r2SCAN gives NiAs-type IrSn [P63/mmc, hexagonal] a hyperbolic window width ΔE of 0.00 eV, a CIE 1976 a,b chroma of 5, a CIELAB lightness of 79, a CIE a* of 2, a b* component in CIE L*a*b* color space of 5 and a lowest of the three principal plasma energies of 5.25 eV.
r2SCAN gives Li3CdZn2Sb3 [Imm2, orthorhombic] a formation enthalpy of -0.5 eV/atom.
r²SCAN+D4 predicts that ScOF [R-3m] has a magnetic moment of 0.0 μ_B/atom.
r²SCAN with spin-orbit coupling predicts that cubic BaPbO3 [Pm-3m] has an E_inv (r2SCAN, negative for inverted bands) of -0.69 eV.
isotropic Eliashberg theory in PBEsol predicts that AuCdSb [F-43m, cubic] has a superconducting T_c within the isotropic approximation to Eliashberg theory of 0.2 K.
HSE06 predicts that RbP4O6Br [P6/mmm, hexagonal] has a computed band-gap energy of 4.0 eV.
r²SCAN, of the electrons alone, at long wavelengths gives Hg2As3Cl [C2/c, monoclinic] a birefringence of 0.370 and an index of refraction of 3.301.
r2SCAN predicts that Ca3ScO3N [P4/mmm] has a magnetic moment of 0.0 μ_B/atom.